| Crystal | Case | Theory | Remark | Result |
|---|---|---|---|---|
| amorphous HfO2 with 6.7 OH per nm² | reaction HfCl4 → HfCl3* + Cl* at a full inhibitor layer of butyltrihydroxysilane (bound by Si(nBu)(OH)3 + OH* → SiC4H11O3* + H2O; 4.2 per nm²), less one molecule per cell,, 1.19 nm² cell | r2SCAN+rVV10 | not checked against measurements; one patch of a glass that a learned potential made; the inhibitors move aside, over an unknown barrier; the reference layer relaxed to a lower form; the top may be a constrained point on the way into the layer | E_TS − E(separated reactants) -0.97 eV; ΔE_TS, inhibited minus uninhibited surface, each at its best site 1.30 eV |
| bare (0001) face of ruthenium | reaction Ru(EtCp)(dmpd) → C14H19Ru* + H* (by C-H scission; Ru(EtCp)(dmpd) = (2,4-dimethylpentadienyl)(ethylcyclopentadienyl)ruthenium) at a full inhibitor layer of ethanol (bound by EtOH → C2H5O* + ½ H2; 5.7 per nm²), 1.57 nm² supercell | optB88-vdW//r2SCAN+rVV10 | not checked against measurements; an unconfirmed saddle; the inhibitors move aside, over an unknown barrier | E_TS − E(separated reactants) 1.13 eV; activation energy from the adsorbed state 1.90 eV; ΔE_TS, inhibited minus uninhibited surface, each at its best site 2.18 eV |
| W(110)-(2×1)-O (0.5 ML, threefold hollow sites) | reaction Ru(EtCp)2 → C14H17Ru* + H* (by C-H scission, on the surface's metal atoms; Ru(EtCp)2 = bis(ethylcyclopentadienyl)ruthenium) at a full inhibitor layer of aniline (bound by aniline → C6H6N* + ½ H2; 3.5 per nm²), less one molecule per cell,, 1.70 nm² supercell | optB88-vdW//r2SCAN+rVV10 | not checked against measurements | E_TS − E(separated reactants) 0.08 eV; activation energy from the adsorbed state 1.46 eV; ΔE_TS, inhibited minus uninhibited surface, each at its best site 0.48 eV; adsorbed-product state energy with respect to the isolated reactants -0.86 eV |
| clean (100)-oriented TiN surface | reaction [C4H10Si]H* + MoCl5 → [C4H10Si]MoCl4* + HCl at a full inhibitor layer of butylsilane (bound by SiH3(nBu) → SiC4H11* + ½ H2; 5.6 per nm²), less one molecule per cell,, 1.78 nm² supercell | r2SCAN+rVV10 | not checked against measurements; a lower path may exist; from a constrained structure, not a true saddle; other bonds change too; the true top may be higher | E_TS − E(separated reactants) 2.02 eV |
| bare (110) face of copper | reaction Ru(EtCp)2 → C14H17Ru* + H* (by C-H scission; Ru(EtCp)2 = bis(ethylcyclopentadienyl)ruthenium) at a full inhibitor layer of (dimethylamino)trimethylsilane (bound by SiMe3(NMe2) → SiC5H14N* + ½ H2; 1.9 per nm²), 1.08 nm² supercell | r2SCAN+rVV10 | not checked against measurements | E_TS − E(separated reactants) 1.09 eV; activation energy from the adsorbed state 1.93 eV; ΔE_TS, inhibited minus uninhibited surface, each at its best site 1.53 eV; adsorbed-product state energy with respect to the isolated reactants 0.04 eV |
| a-SiO₂ (4.1 OH/nm²) | reaction Co(CO)3(NO) → Co(CO)2(NO)* + CO at a full inhibitor layer of (dimethylamino)trimethylsilane (bound by SiMe3(NMe2) + H* → SiC3H9* + C2H7N; 2.8 per nm²), 1.45 nm² supercell | ωB97M-V//r2SCAN+rVV10 | not checked against measurements; its electronic state is in doubt; one patch of a glass that a learned potential made; the slab has a lower form | E_TS − E(separated reactants) 0.64 eV; activation energy from the adsorbed state 1.17 eV; ΔE_TS, inhibited minus uninhibited surface, each at its best site 0.24 eV; adsorbed-product state energy with respect to the isolated reactants 0.60 eV; net reaction energy with reactants and products at infinite separation 0.74 eV |